Simulation summary

crystal; space group; functional; result; experiment
divanadium nitride; Pmmn; r²SCAN+D3; "density 6.21 g cm⁻³; decomposition energy ΔEd (compound minus competing phases) 175 meV/atom; Fermi-level density of states 0.70 per eV per atom"; V2N (P-31m): density 5.99 g/cm³
copper aluminium disulphide; Pnma; GGA-PBE; "density 2.93 g cm⁻³; decomposition energy ΔEd (compound minus competing phases) 62 meV/atom; cohesive energy 4.02 eV atom⁻¹"; CuAlS2 (I-42d): density 3.45 g/cm³
TlYb2AsTe4; Cmm2; r²SCAN; "density 7.49 g cm⁻³; cohesive energy 3.23 eV atom⁻¹"; -
KScTe2; R-3m; GGA-PBE; "density 4.27 g cm⁻³; decomposition energy ΔEd (compound minus competing phases) -76 meV/atom; cohesive energy 3.72 eV atom⁻¹"; -